1. substitutional C on the O site near the a-SiO2/a-InGaZnO4 interface, model 2, 3.4 Å into the amorphous InGaZnO4 from interface 2: HISS (remark: one site in one model; one charge is only metastable; the glass itself may hold the carrier; includes a wider rearrangement of the stack; the same calculation in HSE06 missed its lab check) E(+2/+1) − EV, with EV of amorphous InGaZnO4 3.76 eV
2. BAs (space group F-43m), C on As's site at the As core of the 90° Shockley partial, Burgers vector 1/6⟨112⟩, line along ⟨110⟩, glide plane (111), core structure: glide set, with the double-period reconstruction, one defect per 13.5 Å of line: r2SCAN dNN(C), bulk, q = -1 1.72 Å, Löwdin atomic charge on C in the bulk (q = -1) -0.32 e
3. free-standing Hf0.5Zr0.5O2 slab (parent phase: tetragonal P42/nmc, orientation: (101), cation layers: 6), indexed on a 3.6 × 3.6 × 5.2 Å cell, Hf and Zr in alternate planes, bare, doped with 2 In for Hf and 1 O vacancy per 45 Å² cell, dopants in the second cation layer: r2SCAN+rVV10 (remark: not checked against measurements; the doped film is only metastable) mean CN_eff(In) 6.35, mean In bond distance 2.216 Å, average q_Bader(In) 2.01 e, min. In–In pair distance 3.61 Å, shortest In–V_O distance 4.08 Å, mean change in the vectors of bonds distant from the dopant sites 0.01 Å
4. thermal ALD of Ni on Ni(111) from Ni(iPr-dad)2, then H2O, doses: 10 Pa for 2 s then 100 Pa for 10 s, with 5 s purges, iPr-dad: 1,4-diisopropyl-1,4-diazabutadiene: a mean-field microkinetic model on optB88-vdW//rev-vdW-DF2 (worse than guessing on published processes) (remark: this model missed its lab check; the model has no sink for the precursor's carbon, so any that stays limits growth; near this end, the cycles swing, perhaps falsely, and their mean is taken) low-temperature edge of the ALD window for temperatures scanned from 50 to 400 °C 275 °C
5. the aqueous cleavage of the Si-N bond of SiF3-NHSi(OH)3 (a cluster model of silicon nitride) by water (helped by H3PO4), 3 further explicit waters, etchant at 1 mol/L, associative path: r2SCAN-D4/SMD//B3LYP-D4 (remark: this method missed its lab check) free energy of adduct intermediate IM3 with respect to the isolated reactants at 25 °C -41.1 kJ/mol, relative Gibbs energy of intermediate 4 (adduct, 25 °C, separated reactants taken as zero) -32.7 kJ/mol, Gibbs energy change from the separated reactants to the fifth intermediate (adduct) at 25 °C 8.4 kJ/mol, relative free energy of TS6 (Si-O scission, 25 °C, isolated reactants = 0) 16.3 kJ/mol, ΔG(INT6) vs. separated reactants (adduct, 25 °C) -21.6 kJ/mol, Gibbs free energy of TS7 relative to separated reactants (Si–N cleavage, 25 °C) -14.2 kJ/mol
6. As_Se in free-standing monolayer penta-PdSe2: r2SCAN+rVV10 (remark: a lower bound, as the guest's own compounds aren't counted; not checked against measurements) neutral-state formation energy at Se-rich chemical potentials, with solid arsenic as the As source 0.72 eV, neutral-state formation energy at Pd-rich chemical potentials, with solid arsenic as the As source 0.47 eV
7. hydroxylated (-111) surface of monoclinic ZrO2 with 4.5 bridging OH groups per nm², surface Zr atom (bonded to 6 O, and to Cl of the adsorbate; 1.5 Å below the adsorbate-free surface's top heavy atom; one of 2 alike) beside intact adsorbed AlCl3, coverage 0.75 per nm²: r2SCAN ΔSCF on r2SCAN+rVV10 geometries (remark: its lab check passed, but had no case like this; a bond of the surface opens; less sure for a transition metal in a compound) EB(Zr 3d5/2) − EB(substrate Zr 3d5/2) 0.05 eV, Zr 3d5/2 core-level shift excluding final-state screening, relative to the same line of the substrate 0.00 eV, final-state component of the Zr 3d5/2 CLS (referenced to the substrate line) 0.05 eV
8. hydroxylated anatase TiO2(001) slab with 4.7 terminally bound OH per nm² of surface, C atom (in C8H20N2Ti; bonded to 3 H and C; one of 4 alike) of the adsorbed product of the step O-H* + O-Ti(NEt2)3* → (O)2Ti(NEt2)2* + HNEt2 (earlier: Ti(NEt2)4 binds at O-H and loses NEt2 as HNEt2), coverage 0.78 per nm²: r2SCAN ΔSCF on r2SCAN+rVV10 geometries (remark: its lab check passed, but had no case like this; the real surface's full reconstruction is left out; the product may have lower forms) C 1s BE (vs. E_vac of the adsorbate-free surface, one-point calibration to experiment) 290.20 eV
9. SiO2(101) (α-cristobalite, 4.9 single silanols/nm²), band of the bend of OH bonded to Si (the lower in wavenumber of 2 such; one mode per cell) at the reacting site after the step O-HfCl3* + iPrOH → O-HfCl2(OiPr)* + HCl (earlier: HfCl4 binds at O-H and loses Cl as HCl), 1.6 nm² cell: rev-vdW-DF2 (remark: not checked against measurements; the product may have lower forms) IIR per cell (E ⊥ surface) 86 km/mol
10. GaAlAs2 (P-4m2) with Mg on 12.5% of the Al sites (1.4×10²¹ cm⁻³), ordered alloy, periodic array of neutral dopants, at the undoped r2SCAN lattice, no spin-orbit coupling: HSE06 on r2SCAN geometries (remark: not checked against measurements) VBM shift upon doping, with host-core alignment 0.114 eV, spectral weight retained by the valence band edge 96 %, percentage contribution of magnesium to the valence band maximum (VBM) 0.9 %, change in CBM energy due to doping, with the host atom cores as reference 0.055 eV, unfolded weight at the conduction band edge Ec 99 %, Mg contribution to the conduction band minimum 0.2 %
11. reaction Ni(iPr-dad)2* → Ni(iPr-dad)* + iPr-dad* on Al-terminated Ni2Al3(10-11), iPr-dad: 1,4-diisopropyl-1,4-diazabutadiene: r2SCAN+rVV10//rev-vdW-DF2 (remark: this method puts whole depositions too far uphill; the surface itself rearranges) reaction energy E_rxn, non-interacting separate adsorbates -4.18 eV
12. bilayer of GaSe-type Ga2SeTe (Se-Ga-Ga-Te from the bottom) sliding from AbbA BaaB to AbbA CbbC stacking, sites lettered from the bottom, anions in capitals: optB86b-vdW (remark: not checked against measurements) lattice const. (fixed to the 1L value) 3.935 Å, change in electrostatic potential difference across the slab (vacuum above minus vacuum below) -28.6 mV, switchable out-of-plane polarization P_2D (half the absolute change in dipole per area) 0.127 pC/m